{"formula": "potassium copper trichloride (KCuCl₃)", "sg": "Pm3̄m", "xc": "WC", "density of states within about 0.2 eV of the Fermi level [states/eV per atom]": 0.318}
{"formula": "PtPdSi2", "sg": "Pmn21", "case": "-3% biaxial strain in the (001) plane, other dimensions held", "xc": "LDA", "density of states within about 0.2 eV of the Fermi level [states/eV per atom]": 0.226, "energy relative to the unstrained cell [meV/atom]": 37.61, "mean in-plane stress, positive in tension [GPa]": -14.85}
{"formula": "ThCr2Si2-type ScCo₂Si₂", "xc": "PBE", "density of states within about 0.2 eV of the Fermi level [states/eV per atom]": 0.529, "Drude plasma energy (mean over directions) [eV]": 3.854, "Drude plasma energy (in the basal plane) [eV]": 3.295, "Drude plasma energy (along c) [eV]": 4.781, "resistivity times mean free path, ρλ (mean over directions) [10⁻¹⁶ Ω m²]": 14.12, "resistivity times mean free path, ρλ (in the basal plane) [10⁻¹⁶ Ω m²]": 17.21}
{"formula": "Ti₃TaSi₄", "sg": "Pmmm", "case": "+0.8% equibiaxial strain in (001)", "xc": "r²SCAN", "density of states within about 0.2 eV of the Fermi level [states/eV per atom]": 0.568, "energy relative to the unstrained cell [meV/atom]": 0.879, "mean in-plane stress, positive in tension [GPa]": 1.381}
{"formula": "CsCl-type AgMg", "xc": "vdW-DF-C09", "density of states within about 0.2 eV of the Fermi level [states/eV per atom]": 0.274, "mean Fermi velocity [10⁵ m/s]": 13.41}
{"formula": "Nb₂Ta₂HfC₅", "sg": "R3m", "xc": "rVV10", "density of states within about 0.2 eV of the Fermi level [states/eV per atom]": 0.291}
{"formula": "SrGeTeSe₆", "sg": "P312", "xc": "LDA", "remark": "doubtful", "density of states within about 0.2 eV of the Fermi level [states/eV per atom]": 0.453}
{"formula": "WN", "sg": "P63/mmc", "case": "+1.5% uniaxial strain along [1-100]", "xc": "optB88-vdW", "density of states within about 0.2 eV of the Fermi level [states/eV per atom]": 0.331}
{"formula": "B2 AuCd", "xc": "PBE", "density of states within about 0.2 eV of the Fermi level [states/eV per atom]": 0.246, "mean Fermi velocity [10⁵ m/s]": 15.73}
{"formula": "Fe₃PdPt₃", "sg": "R3", "case": "at the lattice parameters of Co₃PdFe₃", "xc": "PBEsol", "remark": "doubtful", "density of states within about 0.2 eV of the Fermi level [states/eV per atom]": 1.127}
{"formula": "TiReS3Se", "sg": "P3m1", "xc": "PBE+D3(BJ)", "density of states within about 0.2 eV of the Fermi level [states/eV per atom]": 0.642}
{"formula": "SnPbCd", "sg": "Fmmm", "xc": "r²SCAN", "density of states within about 0.2 eV of the Fermi level [states/eV per atom]": 0.415}
{"formula": "Li₂SeO", "sg": "P6̄m2", "xc": "revPBE+D3(BJ)", "density of states within about 0.2 eV of the Fermi level [states/eV per atom]": 0.141}
{"formula": "VNb₂TaC₂", "sg": "Cm", "xc": "PBE", "density of states within about 0.2 eV of the Fermi level [states/eV per atom]": 0.375}
{"formula": "NiAs-type aluminum arsenide", "xc": "LDA", "density of states within about 0.2 eV of the Fermi level [states/eV per atom]": 0.196, "mean Fermi velocity [10⁵ m/s]": 6.796, "energy relative to the zinc blende structure [meV/atom]": 185.4}
{"formula": "A15 Nb3Pt", "sg": "Pm-3n", "xc": "r²SCAN", "density of states within about 0.2 eV of the Fermi level [states/eV per atom]": 1.201}